DFT results

ordered PtSi0.75Ge0.25 (Pm, monoclinic) was studied in PBEsol, where its mean separation ⟨d⟩ between silicon and its 8 closest neighbors equals 2.617 Å and its mean separation ⟨d⟩ between germanium and its 8 closest neighbors equals 2.655 Å.
Within PBEsol, substitutional cadmium on the gallium site (Cd_Ga) in GaBP2 (R3m, rhombohedral) (14.3% Cd doping) is found to have a cell length a of 3.491 Å, a c of 17.89 Å, an avg. dopant–NN distance (4 neighbors) of 2.397 Å and a relative change in mean atomic volume of 0.760 %.
a (110)-oriented LiGe2N3 surface (Cmc21, orthorhombic) (14.3-Å-thick slab) was studied in r2SCAN, where its specific surface energy equals 1.52 J/m2.
A sheet of ZrSSe (P-3m1) (2 layers) was studied in revPBE, where its E_vac − E_VBM equals 6.29 eV.
Within PBEsol, a (001)-oriented Na2KSbS4 surface (I-42m, tetragonal) (11.7-Å-thick slab) is found to have a specific surface energy of 0.20 J/m2.
A neutral oxygen monovacancy (V_O) in MgO (32-atom supercell, O-rich conditions) was studied in r2SCAN, where its formation energy E_f equals 7.54 eV.
Within PBEsol, the neutral indium self-interstitial (In_i) in LiInO (P4/mmm, tetragonal) (24-atom supercell, referenced to the pure elements) is found to have a formation energy E_f of 0.04 eV.
A (110) surface slab of InN (thickness ≈ 11 Å) was studied in PBEsol, where its cell length a equals 3.520 Å, its b-axis length equals 4.978 Å, its avg. NN distance rNN equals 2.120 Å and its thickness t measured between outermost atomic centres equals 8.959 Å.
Within PET-MAD-S 1.6 (machine-learned potential), a (10-10)-oriented ThNa2F6 surface (P-62m, hexagonal) (20.7-Å-thick slab) is found to have a specific surface energy of 0.36 J/m2.
a (11-20)-oriented In3PSb2 surface (P3m1, trigonal) (6.8-Å-thick slab) was studied in PET-MAD-S 1.6 (machine-learned potential), where its specific surface energy equals 0.50 J/m2.
Within HSE06@PBE, a 2D sheet of ordered InTe0.5Se0.5 (R3m, rhombohedral) (thickness 1 layer) (remark: doubtful) is found to have an E_vac − E_VBM of 5.66 eV.
Substitutional zinc on the gallium site (Zn_Ga) in GaLaSrO4 (I4mm, tetragonal) (substituted fraction x = 1/5) was studied in PBEsol, where its net spin magnetic moment per cell equals 0.972 μB and its max. atomic spin moment ms equals 0.144 μB.